{"compound": "Hf2NiSi", "space_group": "Amm2", "method": "r2SCAN", "net magnetic moment [μB per atom]": 0.00}
{"compound": "sodium tetrachlorobismuthate (NaBiCl4)", "space_group": "I4_1/a", "method": "r2SCAN", "net magnetic moment [μB per atom]": 0.00}
{"compound": "Sc2Zr5Ir3", "space_group": "P4/mbm", "method": "r2SCAN", "net magnetic moment [μB per atom]": 0.00}
{"compound": "strontium metaniobate (SrNb2O6)", "space_group": "C2/m", "method": "PBEsol", "net magnetic moment [μB per atom]": 0.00}